DFT results

With DFT (LDA), we obtain for WTi (#11) an average DOS within approximately ±0.2 eV of the Fermi level of 1.151 states/eV per atom, an average Fermi velocity of 3.398 10⁵ m/s, a directionally averaged bare plasma frequency of 5.631 eV and a direction-averaged resistivity scaling figure of merit (ρ0λ) of 6.993 10⁻¹⁶ Ω m².
With DFT-r2SCAN, we obtain for CoGeN2 (#194) an average DOS within approximately ±0.2 eV of the Fermi level of 0.689 states/eV per atom.
With r2SCAN+SOC, we obtain for CaZrIr2 (P4/mmm) (-4.5% biaxial strain in the (001) plane, other dimensions held) an average DOS within approximately ±0.2 eV of the Fermi level of 0.310 states/eV per atom, an energy relative to the unstrained structure of 83.50 meV per atom and a direction-averaged in-plane stress σip (positive for tension) of -17.13 GPa.
Calculations on SnAg5 (#189) ((0001) in-plane biaxial strain of -2%) with DFT-r2SCAN yield an average DOS within approximately ±0.2 eV of the Fermi level of 0.295 states/eV per atom and a direction-averaged in-plane stress σip (positive for tension) of -4.143 GPa.
With DFT-PBEsol, we obtain for cubic perovskite MoBaO3 (#221) (uniaxial strain ∥ [001]: +1%, transverse dimensions constant) an average DOS within approximately ±0.2 eV of the Fermi level of 0.373 states/eV per atom, an energy relative to the unstrained structure of 1.052 meV per atom and a uniaxial stress (tension positive) of 2.762 GPa.
With MS0, we obtain for MoP2 (#12) an average DOS within approximately ±0.2 eV of the Fermi level of 0.193 states/eV per atom.
Calculations on ScCu3S4 (#65) with DFT-HSE06 yield an average DOS within approximately ±0.2 eV of the Fermi level of 0.397 states/eV per atom.
Calculations on AlMo4Ti5 (#123) with SCAN+rVV10 yield an average DOS within approximately ±0.2 eV of the Fermi level of 1.301 states/eV per atom.
With DFT-r2SCAN, we obtain for rock-salt CdSe ((001) in-plane biaxial strain of +2%) an average DOS within approximately ±0.2 eV of the Fermi level of 0.165 states/eV per atom, an average Fermi velocity of 3.038 10⁵ m/s, an energy relative to the unstrained structure of 6.789 meV per atom and a direction-averaged in-plane stress σip (positive for tension) of 2.254 GPa.
With DFT-r2SCAN, we obtain for FeB (#187) an average DOS within approximately ±0.2 eV of the Fermi level of 0.405 states/eV per atom and an average Fermi velocity of 3.928 10⁵ m/s.
Calculations on GaZnZr2 (#123) with DFT-r2SCAN yield an average DOS within approximately ±0.2 eV of the Fermi level of 0.741 states/eV per atom, an average Fermi velocity of 3.517 10⁵ m/s, a directionally averaged bare plasma frequency of 4.105 eV, an unscreened plasma energy in the basal plane of 4.700 eV, a bare c-axis plasma frequency ωp,c of 2.526 eV and a direction-averaged resistivity scaling figure of merit (ρ0λ) of 11.96 10⁻¹⁶ Ω m².
With DFT-PBEsol, we obtain for Zn5SSe3Te (#160) (in the Sn5SSe3Te lattice) an average DOS within approximately ±0.2 eV of the Fermi level of 0.408 states/eV per atom.
With DFT-HSE06, we obtain for NbIrCuPt (Pmmm) an average DOS within approximately ±0.2 eV of the Fermi level of 0.655 states/eV per atom and an average Fermi velocity of 4.065 10⁵ m/s.
Calculations on Nb2VMo (Fm-3m) with DFT-PBEsol yield an average DOS within approximately ±0.2 eV of the Fermi level of 1.227 states/eV per atom and an average Fermi velocity of 5.025 10⁵ m/s.
Calculations on W2MoC2Si (Cm) with r2SCAN+D3(BJ) yield an average DOS within approximately ±0.2 eV of the Fermi level of 0.230 states/eV per atom.
With DFT (LDA), we obtain for Ta3Ti (#123) an average DOS within approximately ±0.2 eV of the Fermi level of 1.555 states/eV per atom and an average Fermi velocity of 4.241 10⁵ m/s.